## Mg6Sn2Ge (No. 164)
DFT (r2SCAN) results
net magnetic moment μ: 0.00 μB per atom

## Mo9NiSi6 (No. 8)
r2SCAN+rVV10 results
net magnetic moment μ: 0.00 μB per atom